Formula & Functional & Remark & Distance to the nearest Rh atom (at its lowest site) [Å] & Height above the clean surface's outermost atom (at its lowest site) [Å] & Bader charge (at its lowest site) [e] & Magnitude of its Hirshfeld spin moment (at its lowest site) [μB] \\
\hline
single Rh adatom on Rh(111) with 25% of the surface-layer atoms replaced by In & PBEsol & the added element's arrangement is assumed & 2.49 & 1.46 & -0.09 & 0.00 \\